r2SCAN run on near-interface O vacancy in Si2N2O/Si(001), 1.8 Å into the amorphous Si2N2O from interface 2, at a site bonded to 2 Si, Fermi level at the VBM of Si, against O2 molecules (remark: one site in one model; a lower state of another sort isn't counted; not checked against measurements) finished: formation energy for a defect charge of +1 = 5.38 eV
binary-encounter-Bethe (BEB) theory on Hartree-Fock orbitals with an ωB97M-V threshold run on gaseous Ti(NH2), name: amidotitanium (remark: not checked against measurements; Hartree-Fock's electronic state may differ from DFT's) finished: total electron ionization cross section at 8 eV = 0.719 Å², total electron ionization cross section at 10 eV = 1.42 Å², total electron ionization cross section at 12 eV = 2.27 Å², total electron ionization cross section at 15 eV = 3.38 Å², total electron ionization cross section at 20 eV = 4.87 Å², total electron ionization cross section at 30 eV = 6.47 Å²
ωB97M-V//r2SCAN+rVV10 run on SiOCH model surface of methylated a-SiO2 (2.8 Si-CH3/nm², 1.4 OH/nm²), reaction O-H* + MoCp2H2 → O-MoH2(C5H5)* + CpH (MoCp2H2 = bis(cyclopentadienyl)dihydridomolybdenum), 1.45 nm² cell (remark: not checked against measurements; one patch of a glass that a learned potential made; the slab may have a lower form) finished: energy of the adsorbed products relative to the separated reactants = -0.07 eV, reaction energy to the fully separated products, referenced to the separated reactants = 1.25 eV, net reaction energy with reactants and products at infinite separation and the surface annealed = 0.96 eV, by-product desorption energy = 1.31 eV
r2SCAN+rVV10 run on AlHMe2 adsorbed on bare α-Al2O3(0001), coverage 0.73 per nm², reacted: split into AlCH3 (on O), H (on Al) and CH3 (on Al), 1 Al-H and 1 Al-C bonds opened (remark: not checked against measurements; counts from the monomer, though the vapour can be largely dimers) finished: reactive adsorption energy relative to the gas-phase molecule (negative = exothermic) = -4.42 eV
r2SCAN+rVV10 run on amorphous Si3N4 with surface densities of 4.3 NH2 and 4.3 NH per nm², MoOF4 adsorbed on a full inhibitor layer of acetylacetone (enol) (bound by Hacac + NH2* → C5H7O2* + NH3; 3.4 per nm²), 1.16 nm² cell (remark: not checked against measurements; one patch of a glass that a learned potential made; the slab has a lower form) finished: molecular adsorption energy (negative if bound) = -1.31 eV
RPBE//rev-vdW-DF2 run on adsorbed H atom on Si-terminated tetragonal MoSi2(112) in the presence of preadsorbed Cl (8.1 atoms nm⁻²), 1.24 nm² cell (remark: the same calculation in rev-vdW-DF2 missed its lab check on clean surfaces; the surface itself rearranges; the layer has a lower arrangement that the search missed; may include a further rebuilding of the surface) finished: formation energy w.r.t. H2 gas = -0.04 eV, ΔE_ads relative to the clean surface (positive = weaker adsorption) = 0.43 eV
rev-vdW-DF2 run on fragmentation of surface-bound Mo(NH2)I into surface-bound MoI and NH2 on the (001) face of beta-Mo2N terminated by molybdenum and nitrogen (remark: this method missed its lab check; the program warned about an electronic state) finished: forward activation barrier from the adsorbed reactant = 1.16 eV
r2SCAN ΔSCF on r2SCAN+rVV10 geometries run on bare Ru(0001), surface Ru atom (bonded to 9 Ru, and to W of the adsorbate; level with the adsorbate-free surface's top heavy atom; one of 2 alike) beside the adsorbed product of the step WCl4* → WCl3* + Cl* (earlier: WCl5 dissociates at its bond to Cl), coverage 0.99 per nm² (remark: its lab check passed, but had no case like this; the product may have lower forms) finished: binding energy of the Ru 3d5/2 photoemission line (zero at the Fermi level, calibrated using one measured line) = 279.74 eV, Ru 3d5/2 BE shift from the substrate signal = -0.26 eV, Ru 3d5/2 BE shift from the substrate line (initial-state part only) = -0.30 eV, Ru 3d5/2 final-state shift vs. the substrate line = 0.04 eV
DD-PBE0 on r2SCAN geometries run on Mo atom inserted into amorphous SiBCN containing 8% H, charge 0, mean over cells' lowest sites (remark: not checked against measurements; the glass is a bond-switching model; the guest binds to a flaw of the glass in some cells; the glass settled further in some cells) finished: insertion energy relative to an isolated Mo atom = -4.64 eV
HSE06 run on non-defect Al-O bond near the interface of a-InGaZn4O7 covered by a-Al2O3, 0.9 Å into the amorphous Al2O3 from interface 1, total charge 0, reaction: Al-O + H2 → Al-H + H-O (remark: one path at one site in one model; not checked against measurements) finished: reverse barrier = 0.45 eV
ωB97X-D3(BJ) run on gaseous GeMeF⁺, doublet, cation of: fluoro(methyl)germanium finished: Hirshfeld charge on Ge = 0.87 e, sum of Hirshfeld atomic charges over the CH3 ligand = 0.27 e, Hirshfeld charge on F = -0.14 e, Hirshfeld spin on Ge = 0.56, net Hirshfeld spin population (α − β) on Me = 0.37, Hirshfeld spin on F = 0.07
ωB97M-V//r2SCAN+rVV10 run on clean bixbyite In2O3(111), reaction In(tfac)2* + Htfac(g) → In(tfac)3* + H* (on O) (tfac = trifluoroacetylacetonate) at a top In atom (originally bonded to 5 O), 1.78 nm² cell (remark: not checked against measurements; a state may be metastable; crowded by its periodic images) finished: reaction energy for uptake of the ligand = -1.51 eV
r2SCAN run on InGaZnO4 in the amorphous state, O atom (bonded to 2 Ga and 1 Zn; 2.77 Å from the defect) at interstitial H (charge -1; as H on metal; nearest metals Ga at 1.6 Å, Ga at 2.1 Å, Zn at 3.3 Å, In at 3.3 Å and Ga at 3.3 Å) (remark: not checked against measurements; a learned potential made the glass; usually not the lowest form at this charge; without the cell's charged background, about 0.2 eV higher per unit of positive charge; with the core hole its sign may differ) finished: initial-state ΔBE(O 1s) vs. the O mean in the defect-free film = -0.25 eV, initial-state chemical shift of the O 1s XPS binding energy from the same atom's defect-free value = -0.28 eV
BEEF-vdW on rescaled rev-vdW-DF2 geometries run on As in place of one Ir atom 4.6 Å below the stepped Ir(211) surface (remark: the same calculation in rev-vdW-DF2 missed its lab check on pure metals) finished: formation energy of substitutional As at the Ir site relative to AsH3(g) − 3/2 H2(g) and Ir(s) = 0.79 eV
RPBE//r2SCAN+rVV10 run on initially clean Ge(100)-p(2×2) with buckled dimers after adsorption of 3.1 HCl molecules per nm², removal of one surface atom as GeCl2(g), 1.28 nm² cell (remark: not checked against measurements; an upper bound) finished: minimum removal energy over the sites sampled, any ligands coming from the surface = 2.96 eV
r2SCAN run on amorphous In-Ga-Zn oxide (In:Ga:Zn = 2:1:1), In atom (bonded to 5 O; 3.89 Å from the defect) at interstitial H (charge -1; as H on metal; nearest metals Ga at 1.8 Å, In at 2.1 Å, Zn at 2.6 Å, Zn at 2.7 Å and In at 3.0 Å) (remark: not checked against measurements; a learned potential made the glass; usually not the lowest form at this charge; without the cell's charged background, about 0.2 eV higher per unit of positive charge; with the core hole its sign may differ) finished: initial-state ΔBE(In 1s) vs. the In mean in the defect-free film = 0.13 eV, initial-state chemical shift of the In 1s XPS binding energy from the same atom's defect-free value = 0.00 eV
PBE0-D3(BJ)//ωB97X-D3(BJ) run on gas-phase ion-pair formation e⁻ + TiCl(NMe2)2 → TiCl(NMe2)⁺ + NMe2⁻ + e⁻ (remark: not checked against measurements) finished: E_th (thermochemical, 0 K) = 9.69 eV
binary-encounter-Bethe (BEB) theory on Hartree-Fock orbitals with an ωB97M-V threshold run on gaseous CHFClBr, name: bromochlorofluoromethane (remark: not checked against measurements) finished: maximum total electron-impact ionization cross section = 9.44 Å², E(σ_max) for electron-impact ionization = 77 eV
harmonic free energies on r2SCAN+rVV10//rev-vdW-DF2 run on PF3/RhSi(011) adlayer system with Si termination (MnP-type, b < a < c), 1.58 nm² cell (remark: not checked against measurements; rough, and ignores reactions) finished: equilibrium adsorbate coverage at 200 °C, p(PF3) = 10 Pa = 2.5 per nm², equilibrium adsorbate coverage at 300 °C, p(PF3) = 10 Pa = 0.0 per nm², equilibrium adsorbate coverage at 400 °C, p(PF3) = 10 Pa = 0.0 per nm²
r2SCAN+rVV10 run on monoclinic (P21/c) Hf0.5Zr0.5O2 with Ca on 6.25% of the cation sites and Nb on 12.5% of the cation sites, stress-free, one quasi-random Hf13Zr13Nb4Ca2O64 cell (remark: not checked against measurements) finished: short lattice constant of the pseudocubic cell = 5.106 Å, intermediate edge length of the pseudocubic cell = 5.207 Å, long-axis lattice parameter of the pseudocubic cell = 5.266 Å
r2SCAN+rVV10 run on InN(10-10) clean surface, reaction Sc (adatom) + In (top layer) → Sc (top layer) + In (adatom) (an adatom's exchange into the top layer), 1.61 nm² cell finished: zero-point energy difference between transition state and initial state = -0.02 eV, ZPE correction to the reaction energy = 0.01 eV
B2GP-PLYP-D3(BJ)//ωB97X-D3(BJ) run on the gas-phase ion-pair formation e⁻ + AlMe(NH2) → Al(NH2)⁺ + CH3⁻ + e⁻ (remark: not checked against measurements) finished: E_th (thermochemical, 0 K) = 10.03 eV
transition-state theory on optB88-vdW//r2SCAN+rVV10 run on AlN(0001) with 3/4 ML NH2 and 1/4 ML NH3 on the top-layer Al atoms, MoOF4 adsorbed, 1.00 nm² cell (remark: not checked against measurements; includes a surface proton's move; the polar slab has an unscreened field) finished: Arrhenius activation energy E_a,des for desorption of the intact molecule, T = 250 °C = 0.95 eV, log10 of the molecular desorption rate constant in s⁻¹ at 150 °C = 7.2, log10 of the molecular desorption rate constant in s⁻¹ at 250 °C = 9.3, log10 of the molecular desorption rate constant in s⁻¹ at 350 °C = 10.8, log10 of the molecular desorption rate constant in s⁻¹ at 450 °C = 11.9
r2SCAN run on silicon (No. 227), cleavage through a sheet of interstitial N in the (111) plane, 1.95 N per nm² or 1 per 4 primitive cells of the plane, neutral cell, cut between atomic planes 2.36 Å apart, with N in the crystal before cleaving finished: partial charge on nitrogen from Bader analysis = -2.37 e, shortest N-Si interatomic distance = 1.716 Å, μ(N) = 0.05 Bohr magnetons, expansion perpendicular to the sheet = 0.04 Å
B3LYP-D4/C-PCM run on the fourth transition state in the aqueous cleavage of the Si-N bond of SiF2-NH in the ring SiF2NH(SiH2NH)2 (a cluster model of silicon nitride) by F⁻, 3 further explicit waters, etchant at 1 mol/L, associative path; at this point: Si-N breaks finished: r(Si–N_leaving) = 2.685 Å, unsigned wavenumber of the imaginary mode = 46 cm-1
r2SCAN+rVV10 run on bare GaN(10-10) with an in-plane strain of −3.0%, reaction Ga(CH3)3(g) → Ga(CH3)2* + CH3* (dissociative adsorption; Ga(CH3)2 goes to the N atom and CH3 to the Ga atom) at two bonded surface atoms (bare Ga and bare N), 1.24 nm² cell finished: d(Ga-N) of the new bond, product = 1.90 Å, d(C-Ga) of the new bond, product = 1.97 Å
HSE06-D3(BJ)//r2SCAN+rVV10 run on wurtzite CoO(0001) with 5.7 bridging OH per nm² (a model of cobalt's native oxide), tetrakis(dimethylamido)hafnium adsorbed on a full inhibitor layer of aniline (bound by aniline + OH* → C6H6N* + H2O; 3.6 per nm²), 1.40 nm² cell (remark: not checked against measurements) finished: molecular adsorption energy (negative if bound) = -0.87 eV
transition-state theory on PBE0-D3(BJ) run on gas-phase reaction SbBr3 + HF → SbFBr2 + HBr (remark: not checked against measurements; the barrier from the reactants' complex may be much higher) finished: base-10 logarithm of the per-molecule reaction rate in s⁻¹ at 200 °C and p(co-reactant) = 100 Pa = -3.2, base-10 logarithm of the per-molecule reaction rate in s⁻¹ at 300 °C and p(co-reactant) = 100 Pa = -2.1, base-10 logarithm of the per-molecule reaction rate in s⁻¹ at 400 °C and p(co-reactant) = 100 Pa = -1.3
r2SCAN+rVV10 run on a single W adatom on TiN(111), with a full layer of F in the places of the next N, unreacted with the surface (remark: this method missed its lab check; rests on an intact structure that is metastable against reacting with the surface; an idealized termination) finished: energy released on adsorbing a free atom from vacuum (positive if exothermic) = 0.23 eV
r2SCAN run on threefold-coordinated C atom with one dangling bond and three Si neighbours, near the interface between Al2O3 and 4H-SiC(0001), 0.9 Å into the 4H-SiC from interface 2, the C face, (000-1), of 4H-SiC against Al2O3, total charge 0, reaction: C• + H2 → C-H + H (remark: one path at one site in one model; the released atom ends up bonded, not free; the start is hardly a minimum; the same calculation in HSE06 missed its lab check) finished: energy change from the isolated neutral dangling bond and gaseous H2 to the initial state = 0.88 eV
HSE06 run on a stack of pseudomorphic In0.5Ga0.5P on GaAs(001), interface 1 (remark: the alloy is an ordered stand-in; this method missed its lab check) finished: valence band offset (VBM of GaAs less that of In0.5Ga0.5P) = 0.36 eV
r2SCAN ΔSCF on r2SCAN+rVV10 geometries run on bare RuAl(110), surface Ru atom (bonded to 6 Al and 4 Ru, and to 2 C of the adsorbate; 0.2 Å above the adsorbate-free surface's top heavy atom) beside reacted tricarbonyl(2,3-dimethylbutadiene)ruthenium (split into C8H10O2Ru (on Al and Ru) and CO (on Ru)), coverage 1.00 per nm² (remark: its lab check passed, but had no case like this; its calibration, in a metal, may not carry over; other products may be lower) finished: binding energy of the Ru 3d5/2 photoemission line (zero at the Fermi level, calibrated using one measured line) = 279.38 eV